Task: estimate the r2SCAN result for CaZrGeO₅ (space group P1̄, No. 2).
Answer: mass density 4.43 g/cm3, energy above the convex hull of competing phases 13 meV atom⁻¹ and cohesive energy of the solid 6.18 eV atom⁻¹

Task: estimate the r2SCAN+rVV10 result for AgCu₁₆Hg₈Si₇Te₂₄S₈ (space group Cm, No. 8).
Answer: mass density 6.39 g/cm3, energy above the convex hull of competing phases 63 meV atom⁻¹, cohesive energy of the solid 3.20 eV atom⁻¹ and Fermi-level density of states 0.21 per eV per atom

Q: What does r2SCAN give for HfRhGe (space group P-62m)?
A: The mass density is 12.02 g/cm3, the energy above the convex hull of competing phases is 9 meV atom⁻¹, the cohesive energy of the solid is 6.15 eV atom⁻¹ and the Fermi-level density of states is 0.56 per eV per atom.

Q: What does r2SCAN+rVV10 give for vanadium pentoxide (space group C2/m, No. 12)?
A: The mass density is 3.50 g/cm3, the energy above the convex hull of competing phases is 15 meV atom⁻¹ and the cohesive energy of the solid is 5.94 eV atom⁻¹.
As measured, V2O5 (Pmmn) has a density of 3.357 g/cm³ and a cohesive energy of 5.68 eV per atom (atomization enthalpy at 298 K, from measured heats, thermochemical cycle).

Q: What does r2SCAN give for LuRu (space group Pm3̄m, No. 221)?
A: The mass density is 12.61 g/cm3, the energy above the convex hull of competing phases is -3 meV atom⁻¹, the cohesive energy of the solid is 5.76 eV atom⁻¹ and the Fermi-level density of states is 0.79 per eV per atom.

Task: estimate the r2SCAN result for zinc-blende germanium carbide (space group F4̄3m, No. 216).
Answer: mass density 5.90 g/cm3 and cohesive energy of the solid 5.38 eV atom⁻¹

Task: estimate the r2SCAN+rVV10 result for Ag₄TeS₅ (space group I4/m, No. 87).
Answer: mass density 6.26 g/cm3, energy above the convex hull of competing phases 32 meV atom⁻¹, cohesive energy of the solid 3.12 eV atom⁻¹ and Fermi-level density of states 0.42 per eV per atom

Task: estimate the r2SCAN result for Ta₃CoAl₂C (space group Fd3̄m, No. 227).
Answer: mass density 11.56 g/cm3, energy above the convex hull of competing phases -44 meV atom⁻¹, cohesive energy of the solid 6.81 eV atom⁻¹ and Fermi-level density of states 0.38 per eV per atom

Task: estimate the r2SCAN+rVV10 result for Zr10In3Sn3 (space group P-62m).
Answer: mass density 7.39 g/cm3, energy above the convex hull of competing phases 2 meV atom⁻¹, cohesive energy of the solid 5.41 eV atom⁻¹ and Fermi-level density of states 0.33 per eV per atom

Q: What does r2SCAN give for PtCd (space group P4/mmm, No. 123)?
A: The mass density is 15.00 g/cm3, the energy above the convex hull of competing phases is -56 meV atom⁻¹, the cohesive energy of the solid is 3.78 eV atom⁻¹ and the Fermi-level density of states is 0.26 per eV per atom.

Q: What does r2SCAN give for Zr₈N₅ (space group C2/m, No. 12)?
A: The mass density is 6.86 g/cm3, the energy above the convex hull of competing phases is 33 meV atom⁻¹, the cohesive energy of the solid is 6.87 eV atom⁻¹ and the Fermi-level density of states is 0.45 per eV per atom.

Task: estimate the r2SCAN result for VFe₆Ge (space group P4/mmm, No. 123).
Answer: mass density 8.06 g/cm3, energy above the convex hull of competing phases 29 meV atom⁻¹, cohesive energy of the solid 4.65 eV atom⁻¹ and Fermi-level density of states 0.39 per eV per atom

Q: What does r2SCAN give for RhAl2 (space group Fm-3m)?
A: The mass density is 5.26 g/cm3, the energy above the convex hull of competing phases is 161 meV atom⁻¹, the cohesive energy of the solid is 4.93 eV atom⁻¹ and the Fermi-level density of states is 0.47 per eV per atom.

Task: estimate the r2SCAN result for Ni₃RhSi₄ (space group P2₁/m, No. 11).
Answer: mass density 6.52 g/cm3, energy above the convex hull of competing phases 3 meV atom⁻¹, cohesive energy of the solid 5.32 eV atom⁻¹ and Fermi-level density of states 0.25 per eV per atom

Task: estimate the r2SCAN result for RhCuAl₂ (space group Cmme, No. 67).
Answer: mass density 6.95 g/cm3, energy above the convex hull of competing phases -39 meV atom⁻¹, cohesive energy of the solid 4.88 eV atom⁻¹ and Fermi-level density of states 0.08 per eV per atom

Task: estimate the r2SCAN result for KCu₄Se₂ (space group R3̄m, No. 166).
Answer: mass density 5.82 g/cm3, energy above the convex hull of competing phases 137 meV atom⁻¹, cohesive energy of the solid 3.40 eV atom⁻¹ and Fermi-level density of states 0.20 per eV per atom

Task: estimate the r2SCAN result for MgCd₃S₄ (space group Pmn2₁, No. 31).
Answer: mass density 4.13 g/cm3, energy above the convex hull of competing phases 5 meV atom⁻¹ and cohesive energy of the solid 3.10 eV atom⁻¹

Q: What does r2SCAN give for Sr₈Rh₁₆B₁₆O (space group C2, No. 5) (without spin polarization)?
A: The mass density is 6.92 g/cm3, the cohesive energy of the solid is 5.64 eV atom⁻¹ and the Fermi-level density of states is 0.181 per eV per atom.

Q: What does r2SCAN give for Y₂Zn₅Al₃ (space group Ibam, No. 72)?
A: The mass density is 5.36 g/cm3, the energy above the convex hull of competing phases is 28 meV atom⁻¹, the cohesive energy of the solid is 3.05 eV atom⁻¹ and the Fermi-level density of states is 0.33 per eV per atom.

Q: What does r2SCAN+rVV10 give for PbSnTeSe (space group R3m, No. 160)?
A: The mass density is 7.26 g/cm3, the energy above the convex hull of competing phases is 25 meV atom⁻¹ and the cohesive energy of the solid is 3.38 eV atom⁻¹.

Task: estimate the r2SCAN result for CsRb₂SiF₇ (space group P4/mbm, No. 127).
Answer: mass density 4.09 g/cm3, energy above the convex hull of competing phases -5 meV atom⁻¹ and cohesive energy of the solid 4.51 eV atom⁻¹

Q: What does r2SCAN+rVV10 give for ErTl7 (space group P4/mmm) (no spin)?
A: The mass density is 12.18 g/cm3 and the Fermi-level density of states is 0.447 per eV per atom.

Task: estimate the r2SCAN result for Hf₃Nb₂Ge₃ (space group P6₃/mcm, No. 193).
Answer: mass density 10.76 g/cm3, energy above the convex hull of competing phases -1 meV atom⁻¹, cohesive energy of the solid 6.18 eV atom⁻¹ and Fermi-level density of states 0.54 per eV per atom

Q: What does PBEsol give for Fe5Pt3 (space group Cmmm)?
A: The mass density is 13.84 g/cm3, the energy above the convex hull of competing phases is 56 meV atom⁻¹ and the Fermi-level density of states is 0.89 per eV per atom.